Simulation summary

amorphous Al2O3 with 7.2 OH per nm², Al atom (bonded to C and 2 Cl, and to O of the surface) of intact adsorbed AlMeCl2, coverage 0.90 per nm² by PBEsol ΔSCF on r2SCAN+rVV10 geometries (remark: its lab check passed, but had no case like this; one small patch, and a learned potential made the glass; the surface is metastable, as it has a lower form; its calibration, in a metal, may not carry over) => binding energy Eb of the aluminum 2p3/2 level with respect to the vacuum level of the surface without adsorbates (calibrated to one measured line) 79.35 eV
amorphous HfO₂ bearing 6.7 OH groups per square nanometer, Al atom (bonded to 2 C and Cl, and to O of the surface) of intact adsorbed AlMe2Cl, coverage 0.84 per nm² by r2SCAN ΔSCF on r2SCAN+rVV10 geometries (remark: its lab check passed, but had no case like this; one small patch, and a learned potential made the glass; its calibration, in a metal, may not carry over) => binding energy Eb of the aluminum 2p3/2 level with respect to the vacuum level of the surface without adsorbates (calibrated to one measured line) 77.48 eV
clean RuAl(110), surface Al atom (bonded to 6 Ru and 3 Al, and to Cl of the adsorbate; level with the adsorbate-free surface's top heavy atom) beside reacted WOCl4 (split into Cl3OW (on Al and Ru) and Cl (on Al and Ru)), coverage 1.00 per nm² by r2SCAN ΔSCF on r2SCAN+rVV10 geometries (remark: its lab check passed, but had no case like this; its calibration, in a metal, may not carry over; other products may be lower) => Al 2p3/2 core-level binding energy relative to EF (calibrated against one experimental peak) 72.20 eV
AlN(10-10), with one F on each top Al and one H on each top N, surface Al atom (bonded to F and 3 N; 1.6 Å below the surface's top heavy atom; one of 6 alike) by r2SCAN ΔSCF on r2SCAN+rVV10 geometries (remark: its lab check passed, but had no case like this; its calibration, in a metal, may not carry over) => vacuum-referenced Al 2p3/2 core-level binding energy calibrated against one experimental peak 80.33 eV
clean NiAl(110), surface Al atom (bonded to 6 Ni and 4 Al, and to O of the adsorbate; 0.1 Å above the adsorbate-free surface's top heavy atom) beside intact adsorbed H2O, coverage 1.08 per nm² by RPBE ΔSCF on r2SCAN+rVV10 geometries (remark: its lab check passed, but had no case like this; its calibration, in a metal, may not carry over) => Al 2p3/2 core-level binding energy relative to EF (calibrated against one experimental peak) 72.90 eV
bare Al(111) surface, surface Al atom (bonded to 6 Al, and to Cl of the adsorbate; 0.3 Å above the adsorbate-free surface's top heavy atom) beside the adsorbed product of the step MoCl5 → MoCl4* + Cl*, coverage 0.91 per nm² by RPBE ΔSCF on r2SCAN+rVV10 geometries (remark: its lab check passed, but had no case like this; the product may have lower forms) => Al 2p3/2 core-level binding energy relative to EF (calibrated against one experimental peak) 73.01 eV, XPS chemical shift of Al 2p3/2 from the substrate component 0.37 eV
beta-Si₃N₄ (0001) (clean surface), Al atom (bonded to 3 Cl, and to N of the surface) of intact adsorbed AlCl3, coverage 0.67 per nm² by HSE06 ΔSCF on r2SCAN+rVV10 geometries (remark: its lab check passed, but had no case like this; the surface is metastable, as it has a lower form; its calibration, in a metal, may not carry over; at best metastable, as a reacted form is lower) => binding energy Eb of the aluminum 2p3/2 level with respect to the vacuum level of the surface without adsorbates (calibrated to one measured line) 81.29 eV
(101)-oriented α-cristobalite SiO₂ with a single-silanol surface concentration of 4.9 × 10¹⁴ cm⁻², Al atom (in AlClHO; bonded to O and Cl, and to 2 O of the surface) of the adsorbed product of the step O-AlCl2* + H2O → O-AlCl(OH)* + HCl (earlier: AlCl3 monomer binds at O-H and loses Cl as HCl), coverage 0.61 per nm² by r2SCAN ΔSCF on r2SCAN+rVV10 geometries (remark: its lab check passed, but had no case like this; its calibration, in a metal, may not carry over; the product may have lower forms) => binding energy Eb of the aluminum 2p3/2 level with respect to the vacuum level of the surface without adsorbates (calibrated to one measured line) 80.73 eV